PBEsol run on bixbyite In₂O₃, In-site Mn (Mn_In), indium site with C2 site symmetry, charge +1, 3 unpaired electrons finished: distance from Mn to O (the 2 nearest O) = 1.93 Å, stretching force constant between Mn and O (the 2 nearest O) = 4.0 eV/Å², distance from Mn to O (the 3rd to 4th nearest O) = 1.97 Å, stretching force constant between Mn and O (the 3rd to 4th nearest O) = 2.0 eV/Å², distance from Mn to O (the 5th to 6th nearest O) = 2.00 Å, stretching force constant between Mn and O (the 5th to 6th nearest O) = 2.4 eV/Å²